First-principles data

When Mg5In6 [P-1] is calculated with r2SCAN, the rigidity modulus is 17.6 GPa, the modulus of elasticity is 46.6 GPa, the Poisson ratio (ν) is 0.33, the ρ_calc is 5.11 g/cm3, the bulk modulus is 44.5 GPa and the A_U is 0.29.
When C8H24As6BiN2RbS12 [R-3] is calculated with r2SCAN+rVV10, the rigidity modulus is 11.0 GPa, the modulus of elasticity is 27.0 GPa, the Poisson ratio (ν) is 0.22, the ρ_calc is 2.76 g/cm3, the bulk modulus is 16.1 GPa and the A_U is 0.49.
We ran r2SCAN+U on Ti19O30 [P1] and found that its rigidity modulus is 69.3 GPa, its modulus of elasticity is 184 GPa, its Poisson ratio (ν) is 0.33, its ρ_calc is 4.33 g/cm3, its bulk modulus is 179 GPa and its A_U is 0.15.
We ran r2SCAN on ZrGaAl2 [I4/mmm] and found that its rigidity modulus is 87.3 GPa, its modulus of elasticity is 208 GPa, its Poisson ratio (ν) is 0.19, its ρ_calc is 5.11 g/cm3, its bulk modulus is 110 GPa and its A_U is 0.71.
When MoCrMn4 [F-43m] is calculated with r2SCAN, the rigidity modulus is 79.6 GPa, the modulus of elasticity is 184 GPa, the Poisson ratio (ν) is 0.16, the ρ_calc is 7.38 g/cm3, the bulk modulus is 89.5 GPa and the A_U is 0.02.
When Hg2CdTe2S [Cmc21] is calculated with r2SCAN+rVV10, the rigidity modulus is 13.6 GPa, the modulus of elasticity is 37.3 GPa, the Poisson ratio (ν) is 0.37, the ρ_calc is 7.10 g/cm3, the bulk modulus is 48.2 GPa and the A_U is 0.39.
When Mn2Co4Ga2C [I4/mmm] is calculated with r2SCAN, the rigidity modulus is 97.9 GPa, the modulus of elasticity is 252 GPa, the Poisson ratio (ν) is 0.29, the ρ_calc is 8.16 g/cm3, the bulk modulus is 200 GPa and the A_U is 0.25.
When Fe3NiSi4 [R3] is calculated with r2SCAN, the rigidity modulus is 136 GPa, the modulus of elasticity is 341 GPa, the Poisson ratio (ν) is 0.25, the ρ_calc is 6.50 g/cm3, the bulk modulus is 226 GPa and the A_U is 0.03.
We ran r2SCAN on Zr2TiPd4Sb4 [I-42m] and found that its rigidity modulus is 44.6 GPa, its modulus of elasticity is 118 GPa, its Poisson ratio (ν) is 0.33, its ρ_calc is 7.73 g/cm3, its bulk modulus is 113 GPa and its A_U is 0.19.
When Sc6Ga2CO [P4/mmm] is calculated with r2SCAN, the rigidity modulus is 86.5 GPa, the modulus of elasticity is 205 GPa, the Poisson ratio (ν) is 0.19, the ρ_calc is 4.25 g/cm3, the bulk modulus is 109 GPa and the A_U is 0.04.
We ran r2SCAN on SrCaAl4 [F-43m] and found that its rigidity modulus is 41.8 GPa, its modulus of elasticity is 100 GPa, its Poisson ratio (ν) is 0.20, its ρ_calc is 2.92 g/cm3, its bulk modulus is 55.7 GPa and its A_U is 0.01.
When ordered Hf0.5Ti0.5Pt3 [P4/mmm] is calculated with r2SCAN, the rigidity modulus is 119 GPa, the modulus of elasticity is 309 GPa, the Poisson ratio (ν) is 0.30, the ρ_calc is 18.6 g/cm3, the bulk modulus is 255 GPa and the A_U is 0.21.
We ran r2SCAN on ordered LaAg2Ga1.5Al0.5 [P-4m2] and found that its rigidity modulus is 28.0 GPa, its modulus of elasticity is 75.5 GPa, its Poisson ratio (ν) is 0.35, its ρ_calc is 7.42 g/cm3, its bulk modulus is 83.0 GPa and its A_U is 1.1.
When BaSrTa2O7 [Immm] is calculated with r2SCAN, the rigidity modulus is 75.9 GPa, the modulus of elasticity is 191 GPa, the Poisson ratio (ν) is 0.26, the ρ_calc is 7.31 g/cm3, the bulk modulus is 122 GPa and the A_U is 0.96.
We ran r2SCAN on Mg6ZnSn [P4/mmm] and found that its rigidity modulus is 24.1 GPa, its modulus of elasticity is 61.8 GPa, its Poisson ratio (ν) is 0.28, its ρ_calc is 3.26 g/cm3, its bulk modulus is 46.7 GPa and its A_U is 0.04.
When Cs2Mg(SCN)4·2H2O [C2/c] is calculated with r2SCAN+rVV10, the rigidity modulus is 8.3 GPa, the modulus of elasticity is 21.9 GPa, the Poisson ratio (ν) is 0.31, the ρ_calc is 2.58 g/cm3, the bulk modulus is 19.1 GPa and the A_U is 2.5.